LaNiPuS4 (space group P21/m) was studied in DFT-r2SCAN, where its formation energy per atom equals -1.74 eV atom⁻¹.
Within r2SCAN+U+rVV10, orthorhombic CoPt(NH3)4(C2O4)2·4H2O (space group I222, no. 23) is found to have a formation energy per atom of -0.89 eV atom⁻¹.